Simulation summary

FrLi3S2 (P-3m1, #164); rSCAN; heat of formation: -1.14 eV atom⁻¹
Ag3In2GaSe6 (C2, #5), Pb_In defect (site 1 of 3), substitution level 1/4; DFT (PBEsol) (remark: doubtful); total spin magnetic moment of the cell: 0.336 μB; largest atomic spin magnetic moment: 0.042 μB
Ti4NiZn(110) surface (P4/mmm, #123), 4.2 Å thick film; DFT (PBEsol); electron work function: 4.07 eV
Rb2PdH4(100) surface (P42/mnm, #136), 11.6 Å thick film; HSE06 hybrid DFT; separation of the film's two opposite outermost atomic planes: 10.73 Å; min. internuclear distance: 1.634 Å
Ba4PtP(001) surface (C2/c, #15), 9.5 Å thick film; r2SCAN meta-GGA; E_surf: 0.30 J m⁻²
TaCu5, (101) film, about 10 Å thick ({301} on the underlying tetragonal axes); DFT (PBEsol); electron work function: 4.59 eV
BaMgAuZn(11-20) surface (R3m, #160), 9.4 Å thick film; mBEEF; electron work function: 3.18 eV
Sc2Ir5P2 (P4/mmm, #123), V_Ir× defect (14-fold site), 36 atoms per supercell; HSE06 hybrid DFT; DOS within ~0.4 eV of EF: 0.240 states/eV per atom
CaRh2P2 (I4/mmm, #139); WC; DOS within ~0.4 eV of EF: 0.527 states/eV per atom
Ga3PAs2 (C2221, #20); DFT (PBEsol); heat of formation: -0.34 eV atom⁻¹
In5GaP6 (Cm, #8), V_In× defect (site 4 of 5), 36 atoms per supercell; HSE06 hybrid DFT (remark: doubtful: the moment doesn't fit the electron count, so bands are partly filled on this k-mesh); calculated max. energy gap near EF: 0.586 eV; calculated gap between the highest occupied and lowest unoccupied levels: 0.000 eV; total spin magnetic moment of the cell: 1.752 μB; largest atomic spin magnetic moment: 0.473 μB
MgCd3Hg2Te6 (C2, #5), Al_Hg defect (site 2 of 2), substitution level 1/6; DFT (PBEsol) (remark: doubtful); substitution energy E_sub: 0.17 eV